Compound & System & Theory & Remark & Partial charge (Bader) on the reacting magnesium at the transition state [e] & Partial charge (Bader) on the reacting oxygen at the transition state [e] & Partial charge (Bader) on the reacting carbon at the transition state [e] & Partial charge (Bader) on the reacting fluorine at the transition state [e] \\
\hline
clean (100) facet of MgO & etch step COF2(g) → COF (on 1 Mg and 1 O) + F (on 2 Mg), with the surface's Mg-O parted (COF2 breaking its C-F bond), 1.41 nm² cell & r2SCAN+rVV10 & the saddle covers only a later part of the step; the saddle may be that of another motion; charges from the smooth valence density & 1.69 & -1.42 & 2.37 & -0.89 \\